First-principles data

the reaction TaF5* → TaF4* + F* on Si-terminated TaSi2(10-12) precovered with 6.5 I per nm², 1.53 nm² cell by rev-vdW-DF2 (remark: the search may have missed a lower arrangement of the layer) -> Ta-F distance in the transition state (breaking bond) 4.20 Å, magnitude of the transition state's imaginary frequency (rigid slab) 113 cm-1, net Bader charge on the adsorbate in the transition state -0.48 e, zero-point correction to the forward barrier -0.02 eV